Within MACE-MPA-0 (machine-learned potential), LiSbTe2 (R-3m) (remark: without LO-TO splitting) is found to have a highest zone-center phonon frequency of 197 cm⁻¹.
Within HSE06+D3(BJ)-ATM, Mg4As2Te (P-6m2, #187) is found to have a calculated band gap of 1.48 eV.
Mg2STe (P3m1, #156) (+1% biaxial strain in the (0001) plane) was studied in DFT (PBEsol), where its lowest optical phonon at the zone centre (negative if imaginary) equals 29.47 cm⁻¹, its mean electronic relative permittivity equals 5.080 and its long-wavelength refractive index (mean over directions) equals 2.254.
Cu4SnSiO8 (P2/m) (-3% biaxial strain in the (001) plane) was studied in r2SCAN meta-GGA (remark: doubtful: the average over energy may be far from the value at the Fermi level itself, and can even change the other way), where its density of states within about 0.4 eV of the Fermi level equals 0.505 states/eV per atom.
Within DFT (PBE), AuInK6S4 (R-3, #148) (remark: doubtful: it includes the strain energy of another functional's geometry) is found to have a formation energy of -0.84 eV per atom.
Within DFT (PBE), Si2GeP4 (P2_1/m, #11) is found to have a density of 2.660 g/cm³, a mean distance to the nearest neighbour of 2.272 Å, a lattice constant a of 9.774 Å, a lattice constant b of 3.734 Å, a lattice constant c of 9.926 Å and a β of the conventional cell of 119.5 °.
Si2C3 (R3m, #160) (at 3 GPa) was studied in rev-vdW-DF2, where its volume equals 9.6 Å³ per atom.
Within DFT (PBEsol), ZrW2Si2 (I4/mmm, #139) (on the lattice of Co2ZrSi2) is found to have a mean distance to the nearest neighbour of 2.292 Å and a mean distance from the W site to its 4 nearest neighbours of 2.316 Å.
Within DFT-LDA, a free-standing 2D crystal of GeBiSbTe4 (-1.5% uniaxial strain along a shortest lattice vector) (remark: doubtful) is found to have an ionization potential of 4.49 eV.
Within DFT (PBEsol), SnCdZn3Ag3 (Pmm2, #25) (-1.6% biaxial strain in the (100) plane) is found to have a lattice constant a of 3.201 Å, a lattice constant b of 8.365 Å, a lattice constant c of 5.327 Å, a density of 8.740 g/cm³, a mean distance to the nearest neighbour of 2.700 Å and a shortest distance from Sn to its first shell of neighbours of 3.013 Å.
NbP (P6_3/mmc, #194) was studied in DFT (PBEsol), where its density of states within about 0.2 eV of the Fermi level equals 0.637 states/eV per atom and its mean Fermi velocity equals 3.671 10⁵ m/s.
Li4CTe6O (P-62m, #189) was studied in DFT (PBE), where its volume equals 23.6 Å³ per atom.